First-principles data

Calculations on an O atom (bonded to 1 In and 2 Ga; 3.07 Å from the defect) at an O vacancy holding one H (charge +1; as H on metal; the missing O was bonded to 1 Ga and 2 Zn; nearest metals Ga at 1.5 Å, Zn at 2.0 Å, Zn at 2.6 Å, Ga at 2.9 Å and Ga at 2.9 Å) in a-InGaZnO₄ model prepared by cooling at 3 K/ps with HSE06 on r2SCAN geometries (remark: such values missed their lab check; a learned potential made the glass; includes a lasting rearrangement of the glass) yield a quadrupole coupling C_Q of ¹⁷O of 6.08 MHz.